DFT results

Formula  System  Method  Remark  log10 γ (reaction probability per gas-phase collision with the surface, no blocking by the layer, 300 °C)
the reaction HCOOH* → HCOO* + H* on Mo(110) precovered with 7.1 F per nm²  1.12 nm² cell  harmonic transition-state theory on rev-vdW-DF2  this method missed its lab check on clean surfaces' barriers; the layer rearranges into a higher form than its reference, and a lower one may exist; any barrier to entering the layer is left out; further bonds break past the saddle  0.0
the reaction Ru(tmm)(CO)3* → Ru(CO)3* + tmm* on Ru(0001) precovered with 3.8 NH per nm²  1.59 nm² cell, tmm: trimethylenemethane  harmonic transition-state theory on r²SCAN+rVV10//rev-vdW-DF2  the same calculation in rev-vdW-DF2 missed its lab check on clean surfaces' barriers; the barrier may be too high, as the path starts above the reactants' lowest state; DFT didn't follow the whole path; may be too fast, as any rise to the separated fragments isn't counted  0.0